DFT results

| Compound | Space group | System | Functional | Remark | Result |
|---|---|---|---|---|---|
| ZnGeAs2 | R3m | +1.8% shear strain between [1-100] and [0001] | rSCAN | doubtful: the k-mesh, or the interpolation on it, may be too coarse | density of states within about 0.2 eV of the Fermi level 0.127 states/eV per atom |
| dimolybdenum nitride | #141 | - | DFT (PBEsol) | - | density of states within about 0.2 eV of the Fermi level 0.672 states/eV per atom |
| ordered Si2.5Ge0.5C2 | #44 | (001) biaxial strain, ε∥ = -2.25%, ε⊥ = 0 | SCAN | - | density of states within about 0.2 eV of the Fermi level 0.083 states/eV per atom |
| orthorhombic nickel germanide | - | uniaxial strain ε = +1% along [010] | DFT (LDA) | - | density of states within about 0.2 eV of the Fermi level 0.268 states/eV per atom; energy relative to the unstrained cell 0.591 meV/atom; uniaxial stress, positive in tension 1.086 GPa |